First-principles data

Task: estimate the r2SCAN meta-GGA result for a suspended (111)-oriented film, 3.1 nm in thickness, of copper (space group Fm3̄m) (15 atomic layers, with 9 F atoms/nm² adsorbed in an ordered layer on the top face, 300 K, current along [10-1], by projection on atomic spheres).
Answer: share of the ballistic conductance (layer 6 from the top) 6.7 %, share of the ballistic conductance (layer 7 from the top) 6.7 %, share of the ballistic conductance (layer 8 from the top) 6.7 %, share of the ballistic conductance (layer 9 from the top) 6.7 %, share of the ballistic conductance (layer 10 from the top) 6.7 % and share of the ballistic conductance (layer 11 from the top) 6.7 %

Task: estimate the rev-vdW-DF2 on r2SCAN+rVV10 geometries result for one Cr atom on free-standing monolayer 1H-MoTe2 with O in place of one Te of the upper face (remark: the same calculation in r2SCAN+rVV10 missed its lab check).
Answer: binding energy (at its deepest site, against the free atom, positive if bound) 2.01 eV, energy relative to the free atom (at the transition state for passing through) -0.42 eV, energy relative to an adatom on the pristine sheet (at its deepest site) -0.91 eV and energy relative to an adatom on the pristine sheet (at the transition state for passing through) 0.68 eV

Task: estimate the PBE0-D3(BJ)//ωB97X-D3(BJ) result for the gas-phase dissociative electron attachment e⁻ + W(O)H → WH⁻ + O (remark: not checked against measurements).
Answer: thermochemical threshold energy at 0 K 6.17 eV

Task: estimate the rev-vdW-DF2 result for cyclo[C(CH(CH3)2)CH2CH2CH(CH3)CHCH] adsorbed on Ru(10-15) (remark: this method missed its lab check).
Answer: formation energy (against CH4(g) and H2(g)) 5.24 eV

Q: What does scalar-relativistic LDA give for a pair of neutral Ca and Ni atoms in vacuum (lowest electronic state found, relative to the separate atoms) (remark: not checked against measurements)?
A: The interaction energy (1.8 Å apart) is -3.034 eV and the interaction energy (2 Å apart) is -3.362 eV.

Q: What does HSE06 hybrid DFT give for an Os substitutional on Ga in IGZO (space group P2/m) (with its cations ordered, net spin 2 μB at charge +1 and 3 μB at charge 0) (remark: a lower electronic state was found; from an extrapolated curve; such values missed their lab check)?
A: The relaxation energy (charge 0, from the geometry of charge +1) is 1.10 eV and the Huang Rhys factor (charge 0, from the geometry of charge +1) is 32.

Q: What does r2SCAN meta-GGA give for Zn at the Σ5 (310)[001] symmetric tilt grain boundary in fcc Rh (one solute atom per 0.91 nm²) (remark: this method missed its lab check)?
A: The segregation energy from a substitutional site in bulk Rh (negative if bound) (most stable site) is -0.15 eV.

Task: estimate the transition-state theory on HSE06-D3(BJ)//r2SCAN+rVV10 result for dichlorobis(cyclopentadienyl)hafnium adsorbed on a full inhibitor layer of acetylacetone (enol) (bound by Hacac + OH* → C5H7O2* + H2O; 3.3 per nm²) on non-crystalline HfO₂ with 6.7 surface OH groups per square nanometer (1.19 nm² cell) (remark: not checked against measurements; one patch of a glass that a learned potential made; with estimated vibrations).
Answer: Arrhenius activation energy of molecular desorption (250 °C) 0.70 eV, log10 of the rate constant of molecular desorption in s⁻¹ (150 °C) 9.3, log10 of the rate constant of molecular desorption in s⁻¹ (250 °C) 10.9 and log10 of the rate constant of molecular desorption in s⁻¹ (350 °C) 12.0

Task: estimate the PBE0-D3(BJ)//ωB97X-D3(BJ) result for the gas-phase dissociation HfCp2F2 → HfCp2F + F (remark: not checked against measurements).
Answer: bond dissociation energy at 0 K 6.07 eV

Q: What does PBEsol on HSE06 geometries give for a vacancy on the Si sublattice next to a F substitutional on O in quartz (silicon dioxide) (space group P3₂21) (charge -2, spin 1/2, about C1 symmetry, nucleus: F with 1 Si at 1.57 Å, part of the defect, 2.68 Å from the atom with the most spin) (remark: HSE06, which gave the structure, may spread the hole too far)?
A: The net spin on the atom (in its Voronoi cell) is -0.002 electrons.

Q: What does r2SCAN+rVV10 give for bromine-modified In₂O₃(111) (bixbyite, bare starting surface, 0.6 substitutions/nm², each replacing one O with 2 Br) (1.78 nm² cell) (remark: from a provisional projection)?
A: The mean ICOHP of the intact back bonds to O before the modification (surface In bonded to 1 Br of the added atoms) is -3.55 eV and the mean ICOHP of the intact back bonds to O after the modification (surface In bonded to 1 Br of the added atoms) is -3.66 eV.

Q: What does rev-vdW-DF2 with HSE06 band edges give for a Sb substitutional on Sc in ScAl₇N₈ (scandium aluminum nitride) (space group Cm) (an ordered alloy, with the pure elements as reservoirs) (remark: not checked against measurements)?
A: The formation energy with Fermi level in mid gap is 5.70 eV and the most stable charge with Fermi level in mid gap is 2 e.